## ordered NaAuSe$_{1.5}$S$_{0.5}$ in Amm2
r2SCAN+SOC results
remark: doubtful: it includes the strain energy of another functional's geometry
ΔH$_f$: -0.6 eV atom⁻¹

## Ca3Ag2Ga in P4/mmm
DFT-r2SCAN results
ΔH$_f$: -0.4 eV atom⁻¹

## Ag$_2$Au$_2$SnPbO$_4$ in C2
DFT (LDA) results
remark: doubtful: it includes the strain energy of another functional's geometry
ΔH$_f$: -0.6 eV atom⁻¹

## WCuAl in P3$_1$12
mBEEF results
ΔH$_f$: 0.2 eV atom⁻¹

## lithium aluminum ditelluride in P3m1
WC results
ΔH$_f$: -0.6 eV atom⁻¹

## Ta$_2$ZnC in R3m
AM05 results
remark: doubtful: it includes the strain energy of another functional's geometry
ΔH$_f$: -0.4 eV atom⁻¹

## CsAlSe2 in C2/c
DFT-r2SCAN results
ΔH$_f$: -1.4 eV atom⁻¹

## Ca2Rh in I4/mcm
BEEF-vdW results
ΔH$_f$: -0.4 eV atom⁻¹

## KIF in I4/mmm
PET-MAD-S 1.6 (machine-learned potential) results
ΔH$_f$: -2.0 eV atom⁻¹

## In$_2$Au$_4$PBi in I4/mmm
DFT-r2SCAN results
ΔH$_f$: 0.0 eV atom⁻¹

## AgAlC$_4$N$_4$ in P$\bar{4}$3m
WC results
ΔH$_f$: 0.4 eV atom⁻¹

## TiIrRhCu in Pmmm
DFT (LDA) results
ΔH$_f$: -0.5 eV atom⁻¹

## Zr$_2$RuHg in P4/mmm
DFT-HSE06 results
ΔH$_f$: -0.5 eV atom⁻¹

## CaB$_2$S$_4$ in Cccm
SevenNet-0 (machine-learned potential) results
ΔH$_f$: -0.9 eV atom⁻¹

## ordered Cs$_3$TeSe$_{0.5}$S$_{0.5}$ in P3
TM results
ΔH$_f$: -1.1 eV atom⁻¹

## ZrNbMoPd in F$\bar{4}$3m
MACE-MPA-0 (machine-learned potential) results
ΔH$_f$: -0.2 eV atom⁻¹